- monoclinic As$_{2}$Se$_{3}$ (space group P2$_{1}$/c), Re-for-As substitution, 4e position, CN = 3 (Se), average neighbour distance 2.43 Å: r2SCAN+rVV10 with HSE06 band edges (remark: a lower state may be missing; spin-orbit coupling matters here, and is left out; less sure for a partly filled d or f shell) transition level above valence band (+1/0) 0.68 eV, transition level below conduction band (+1/0) 1.32 eV, transition level above valence band (0/-1) 1.26 eV, transition level below conduction band (0/-1) 0.74 eV
- α-quartz SiO$_{2}$, Na in an interstitial position adjacent to a Ge-for-Si substitution, net spin moment: 1 μB for charge 0, 0 μB for charge -1, metastable defect configuration for charge -1: HISS (remark: one charge is never the lowest (negative U); this method missed its lab check) transition level above valence band (0/-1) 6.26 eV, transition level below conduction band (0/-1) 2.71 eV